{"compound": "Co5Cu7", "space_group": "Cmmm", "method": "DFT-HSE06", "computed band gap [eV]": 0.00}
{"compound": "PdTa4(001) slab", "space_group": "Fmmm", "system": "11.1 Å thick film", "method": "HISS", "density of states within about 0.2 eV of the Fermi level [states/eV per atom]": 0.812}
{"compound": "CsSrBr3", "space_group": "R3c", "system": "(11-20) surface, 12.5 Å film", "method": "DFT-HSE06", "ionization potential [eV]": 7.31}
{"compound": "B2Nb2Ti(100) slab", "space_group": "P4/mbm", "system": "12.2 Å thick film", "method": "DFT-r2SCAN", "work function [eV]": 3.63}